BaSrAg4As4 (space group I41/amd) by r²SCAN → computed band gap Eg 0.00 eV
MoSTe (space group P63mc) by HSE06 → computed band gap Eg 0.78 eV
LiScTe4(001) slab (space group P21/c), 7.0 Å slab by PBEsol → computed band gap Eg 0.57 eV
β-TaNO(001) slab (space group P21/c), 7.7 Å slab by HSE06@PBE → computed band gap Eg 3.20 eV [observed: bulk TaNO (P21/c): band gap = 2.4 eV]